Computed values

[PBEsol] amorphous SiO2 with 4.1 OH per nm², band of the skeletal bend at N bonded to two C and Hf (mixed with the skeletal bend at Hf bonded to N and three O; one mode per cell) at the reacting site after the step (O)2Hf(NEtMe)2* + H2O → (O)2Hf(NEtMe)(OH)* + HNEtMe (earlier: Hf(NEtMe)4 binds at O-H and loses NEtMe as HNEtMe, then the grafted group loses NEtMe as HNEtMe to another O-H), 1.5 nm² cell (remark: not checked against measurements; one small patch, and a learned potential made the glass; the product may have lower forms): out-of-plane IR intensity per cell = 3.4 km/mol
[PBEsol] (001) face of silicon (2×1 structure, rest of the surface covered with H), band of the symmetric Si-H stretch of SiH3 bonded to Ge (one mode per cell) at the reacting site after the step SiH3CH3(g) → SiH3* + CH3* (at the two atoms of one dimer (bare Si and bare Ge)), computational cell 2.4 nm² in area (remark: not checked against measurements; the product may have lower forms; rough, from few k-points): integrated IR absorption intensity per cell, summed over both in-plane polarisations = 20 km/mol